DFT (r2SCAN) gives the strontium chromium arsenide SrCr2As2 (I4/mmm) a ρ_calc of 5.43 g/cm³, an atomisation energy per atom of 3.61 eV atom⁻¹ and a density of states at the Fermi energy of 0.51 per eV per atom.
DFT (PBE) predicts that BiCuS2 (Pnma) has a ρ_calc of 6.21 g/cm³, an energy above the convex hull of competing phases of -9 meV/atom and an atomisation energy per atom of 3.33 eV atom⁻¹. In the lab, it shows a density of 6.38 g/cm³ (emplectite, 298 K, specific gravity).
r²SCAN+U predicts that CoGa2O4 (cobalt gallate) (Fd-3m) has a ρ_calc of 5.98 g/cm³.
DFT (PBE) gives the vanadium cobalt boride V2CoB6 (R-3m) a ρ_calc of 5.34 g/cm³, an energy above the convex hull of competing phases of 148 meV/atom, an atomisation energy per atom of 6.37 eV atom⁻¹ and a density of states at the Fermi energy of 0.52 per eV per atom.
DFT (r2SCAN) gives the lanthanum iridium boride La3Ir7B2 (R-3m) a ρ_calc of 14.86 g/cm³, an energy above the convex hull of competing phases of 28 meV/atom, an atomisation energy per atom of 6.92 eV atom⁻¹ and a density of states at the Fermi energy of 0.78 per eV per atom.
r²SCAN+rVV10 gives RbPbBr3 (rubidium lead tribromide) (Pna21) a ρ_calc of 4.84 g/cm³ and an atomisation energy per atom of 3.08 eV atom⁻¹.
r²SCAN+rVV10 gives the cesium barium sulfide Cs2BaS2 (R-3m) a ρ_calc of 3.90 g/cm³, an energy above the convex hull of competing phases of 129 meV/atom and an atomisation energy per atom of 3.60 eV atom⁻¹.
r²SCAN+rVV10 gives Rb3BiCl6 (Fm-3m) a ρ_calc of 3.03 g/cm³, an energy above the convex hull of competing phases of 102 meV/atom and an atomisation energy per atom of 3.12 eV atom⁻¹. Experiment gives Rb3BiCl6 (phase not stated) a density of 3.24 g/cm³ (298 K, pycnometry).